Compound  Space group  System  Functional  Remark  Result
Si(100)-(2×1), with one H on each dimer atom  -  N atom (in C4H12N2Sb; bonded to 2 C and Sb; one of 2 alike) of the adsorbed product of the step Si-H* + Sb(NMe2)3 → Si-Sb(NMe2)2* + HNMe2, coverage 0.85 per nm²  r²SCAN on r²SCAN+rVV10 geometries  the product may have lower forms  ground-state Bader charge of N -1.24 e; full span of initial-state N 1s XPS shifts within the set of like atoms (highest − lowest) 0.10 eV
α-cristobalite SiO₂(101) with a single-silanol density of 4.9 nm⁻²  -  band of the Si-O stretch of OH bonded to Si (mixed with the motion of the slab's own bonds; the higher in wavenumber of 2 such; one mode per cell) at the reacting site before the step O-MoCl4* + H2O → O-MoCl3(OH)* + HCl (earlier: MoCl5 binds at O-H and loses Cl as HCl), computational cell 1.6 nm² in area  rev-vdW-DF2  not checked against measurements  out-of-plane IR intensity per cell 7.9 km/mol
Mo(CO)6 adsorbed on bare Al(111)  -  coverage 0.91 per nm², intact  r²SCAN+rVV10  at best metastable, as a reacted form is lower in r2SCAN+rVV10  work function change upon adsorption -0.11 eV
pristine (111) facet of Ag  -  ordered monolayer of the alkyne C20H38 (R-C≡CH → RCC* + ½ H2, R = octadecyl)  optB88-vdW on rev-vdW-DF2 geometries  this kind of calculation missed its lab check  energetically most favorable coverage on a per-molecule basis (out of 3.97, 4.63 and 5.56) 5.56 molecules/nm²
gas-phase protolysis Cu(dmap)2 + CH3OH → Cu(CH3O)(dmap) + Hdmap  -  Hdmap: 1-dimethylamino-2-propanol, dmap: 1-dimethylamino-2-propoxide  ωB97X-D3(BJ)  -  ΔS_rxn at 298 K and 1 bar 53.6 J/(mol K); zero-point energy correction to the reaction enthalpy -1.7 kJ mol⁻¹
Ru  Fm-3m  in compression along [100], other stresses relaxed  r²SCAN  run without spin, though a magnetic state lies lower at the highest stress  min. phonon freq. (8% compressive strain, small-supercell q-points, excl. Γ acoustic modes, imaginary if < 0) 1.11 THz
N_O defect near the interface between amorphous Al₂O₃ and the amorphous InGaZnO₄ beneath it  -  distance to interface 2 = 0.4 Å, in a-Al₂O₃, nearest neighbors 2 × Al, 2 × In  HSE06  one site in one model; a metastable level; this method missed its lab check  Et − Ev (0/-1), a-InGaZnO₄ 1.72 eV; thermodynamic transition level (0/-1), energy below the conduction band minimum of amorphous InGaZnO₄ 0.91 eV; Et − Ev (0/-1), a-Al₂O₃ 1.57 eV; thermodynamic transition level (0/-1), energy below the conduction band minimum of amorphous Al₂O₃ 3.87 eV
theta-aluminum(III) oxide  -  nitrogen-for-oxygen substitution neighboring the aluminum vacancy (NO–VAl), charge +3, spin 1/2, on the Al site with 4 O at a mean 1.77 Å and the O site with 3 Al at a mean 1.83 Å, about Cs symmetry, nucleus: Al with 6 O at 1.82 to 2.17 Å, 3.08 Å from the atom with the most spin  DD-PBE0 on HSE06 geometries  the isotropic part lacks core polarization  isotropic ²⁷Al HFCC 4.41 MHz; ²⁷Al anisotropic hyperfine constant b (A∥ = a + 2b) 1.08 MHz
hydrogen interstitial defect in a-In-Zn-O, In/Zn = 1/2  -  independent structural model 7 with 156 atoms  DD-PBE0 + transition-state theory with r²SCAN prefactors  a learned potential made the glass; the activation energy is too high, to judge by measurements; corrected for the glass's own relaxation  Arrhenius activation energy of the defect diffusivity (q = +1, 100–400 °C) 1.02 eV; log D0 (base 10, D0 in cm²/s) from the Arrhenius relation D = D0 exp(-Ea/kT), q = +1, 100 to 400 °C -1.6
GaAl7N8  Cm  interstitial Cr, an ordered alloy  r²SCAN  a lower state may be missing  local magnetic moment on the Cr atom in charge state -2, within its PAW sphere 3.01 μ_B
amorphous HfO₂ surface with F at an areal density of 6.7 atoms/nm²  -  Cl atom (bonded to Ti, and to 2 Hf of the surface) of intact adsorbed TiCl4, surface concentration Γ = 0.84 nm⁻²  r²SCAN ΔSCF on r²SCAN+rVV10 geometries  not checked against measurements; one small patch, and a learned potential made the glass; the surface is metastable, as it has a lower form; a bond of the surface opens  Cl 2p3/2 binding energy shift relative to Cl bonded to Ti in gas-phase TiCl₄ -1.37 eV; initial-state contribution to the Cl 2p3/2 core-level shift relative to Cl bonded to Ti in gas-phase TiCl₄ -0.15 eV; electronic relaxation part of the chlorine 2p3/2 XPS shift, referenced to Cl attached to Ti in TiCl₄ vapour -1.22 eV
amorphous In-Ga-Zn-O (In:Ga:Zn = 2:1:2)  -  O atom (bonded to 2 In and 1 Zn; 3.12 Å from the defect) at an O vacancy with one H 3.5 Å away (charge -1; as H on metal; the missing O was bonded to 1 In, 1 Ga and 1 Zn; the metals nearest to the vacant site are Zn at 1.7 Å, In at 1.9 Å, In at 2.4 Å, Zn at 3.3 Å and In at 3.4 Å)  LAK on r²SCAN geometries  such values missed their lab check; a learned potential made the glass; it may ionize in a larger cell; metals trap two of the electrons, and in HSE06 such forms are almost never as stable as charge +1  ¹⁷O quadrupolar coupling constant C_Q 2.82 MHz